a collision-limit estimate on r2SCAN-D4//PBE0-D3(BJ) predicts that the gas-phase reaction Mg(NiPr2)2 → Mg(NiPr2) + NiPr2 (remark: not checked against measurements) has a maximum possible log10 k∞ at 200 °C, k∞ in s⁻¹ of -10.5, a maximum possible log10 k∞ at 300 °C, k∞ in s⁻¹ of -5.1 and a maximum possible log10 k∞ at 400 °C, k∞ in s⁻¹ of -1.2. r2SCAN+rVV10 gives the removal of one surface atom as AlCl3(g) on initially clean NiAl(110) after adsorption of 8.7 Cl atoms per nm² (0.92 nm^2 surface supercell) (remark: not checked against measurements; an upper bound) an energy of removal at the most favourable site found, using surface ligands where any are needed of 3.13 eV. B3LYP-D4/C-PCM with no outer waters gives [CoCl(OH)(H$_{2}$O)$_{4}$]⁺ in aqueous solution (octahedral coordination, spin singlet) (remark: a closed shell was kept, though an open one is lower; a species may have a lower form) a Co–Cl bond length of 2.229 Å, a cobalt–hydroxide bond length of 1.839 Å, a shortest Co–O(water) distance of 1.934 Å and a largest Co–O$_{w}$ bond distance of 1.992 Å. PBEsol on HSE06 geometries gives a manganese-for-silicon substitution (Mn$_{Si}$) in 4H-SiC in P6$_{3}$mc (4H polytype, charge -1, spin 2, on the quasi-cubic site of Si, about Cs symmetry, nucleus: Si with 4 C at 1.83 to 1.90 Å, 3.09 Å from the atom with the most spin, mean of 2 alike, the higher in isotropic coupling's size of 2 such) a Voronoi spin population of the atom of 0.030 electrons. B2GP-PLYP-D3(BJ)//ωB97X-D3(BJ) predicts that gaseous SbFCl (name: chlorofluoroantimony) (remark: not checked against measurements; a ground state's spin is unsure) has an adiabatic EA of 1.59 eV and a vertical photodetachment energy of the anion of 1.69 eV. DFT-PBEsol predicts that the band of the wag of CH2 bonded to C and N (mixed with the umbrella of CH3 bonded to C; 2 modes per cell) at the reacting site before the step O-H* + O-Hf(NEtMe)3* → (O)2Hf(NEtMe)2* + HNEtMe (earlier: Hf(NEtMe)4 binds at O-H and loses NEtMe as HNEtMe) on amorphous SiO2 with 4.1 OH per nm² (1.5 nm² cell) (remark: not checked against measurements; one small patch, and a learned potential made the glass; rough, from few k-points) has an in-plane infrared intensity I$_{x}$ + I$_{y}$ per cell of 6.8 km/mol. scalar-relativistic PBE0 predicts that the vanadium–manganese neutral-atom pair in isolation (lowest electronic state found, classical scattering, repulsive part of the potential, vs. center-of-mass energy) (remark: not checked against measurements) has a momentum-transfer cross section at 100 eV of 2.74 Å², a momentum-transfer cross section at 300 eV of 1.75 Å², a momentum-transfer cross section at 1000 eV of 0.986 Å² and a momentum-transfer cross section at 3000 eV of 0.499 Å². ωB97M-V//ωB97X-D3(BJ) gives gaseous SiH(NSi2H6) (name: (disilylamido)hydridosilicon) a change in cation energy upon geometry optimization from the neutral structure of -0.60 eV and an anion relaxation energy (E$_{relaxed}$ − E$_{neutral}$ geometry) of -0.25 eV.